Ca2Ge3O8 in C2/m, interstitial Ge
functional: DD-RSH-CAM
(4+/2+) level relative to the valence band maximum: 4.41 eV
(4+/2+) level's depth below the conduction band minimum: 2.46 eV
(2+/1+) level relative to the valence band maximum: 4.74 eV
(2+/1+) level's depth below the conduction band minimum: 2.12 eV
(1+/2-) level relative to the valence band maximum: 5.49 eV
(1+/2-) level's depth below the conduction band minimum: 1.37 eV

Fe0.5V0.5Pd3 in No. 221, random alloy
functional: r2SCAN meta-GGA
E_mix: -0.2 meV atom⁻¹
symmetric Margules parameter W: -0.004 eV per shared site
spin magnetisation per atom: 0.73 μB/atom
mass density: 10.71 g/cm³
excess volume relative to Vegard's law: -0.3 %

Y2Cr2C3 in C2/m, (001) surface, ending in Y over C
functional: r2SCAN meta-GGA
outward displacement of the outermost Y atoms relative to the slab centre: -0.06 Å

2H-MoS2 in P63/mmc, interstitial P, in the growth that favours it most
functional: r²SCAN+rVV10 with HSE06 band edges
E_f(q = +3, E_F = E_VBM): 3.41 eV
E_f(q = +2, E_F = E_VBM): 3.38 eV
E_f(q = 0, E_F = E_VBM): 3.52 eV
E_f(q = -1, E_F = E_VBM): 3.61 eV

Sr3ZnPdO6 in No. 167, O-site vacancy
functional: r²SCAN with HSE06 band edges
FWHM at 300 K of the luminescence from electron capture by a centre of charge +1: 0.56 eV

(11-1)-oriented Cd2Ge2AsP3 surface in No. 5, P-terminated, with CdGe beneath, from the bulk band edges
functional: HSE06 hybrid DFT
electron affinity: 4.04 eV

β-Si3N4, Si-site C
functional: r²SCAN with HSE06 band edges
(1+/0) level relative to the valence band maximum: 0.40 eV
(1+/0) level's depth below the conduction band minimum: 5.37 eV
(0/1-) level relative to the valence band maximum: 4.22 eV
(0/1-) level's depth below the conduction band minimum: 1.55 eV
(1-/2-) level relative to the valence band maximum: 4.36 eV
(1-/2-) level's depth below the conduction band minimum: 1.41 eV

alpha-Al2O3, complex formed by Al-site Ga and Al-site Mg
functional: HSE06 hybrid DFT
binding energy (positive = bound) for (Ga_Al–Mg_Al)^{2+} from Ga_Al^{1+} + Mg_Al^{1+}: 0.05 eV
binding energy (positive = bound) for (Ga_Al–Mg_Al)^{1+} from Ga_Al^{0} + Mg_Al^{1+}: 0.03 eV
binding energy (positive = bound) for (Ga_Al–Mg_Al)^{0} from Ga_Al^{0} + Mg_Al^{0}: 0.03 eV
binding energy (positive = bound) for (Ga_Al–Mg_Al)^{1-} from Ga_Al^{0} + Mg_Al^{1-}: 0.01 eV